First-principles data

La5Al9 in R-3m was studied in DFT-r2SCAN, where its rigidity modulus equals 41 GPa and its Young's modulus equals 102 GPa.